Crystal; Space group; Method; Remark; Result
NbMo2S4Se2; P3m1, trigonal; LAK; doubtful: it includes the strain energy of another functional's geometry; formation energy -0.86 eV atom⁻¹
ZrAu5Ag2; I4/mmm, tetragonal; WC; -; density of states within about 0.2 eV of the Fermi energy 0.347 states/eV per atom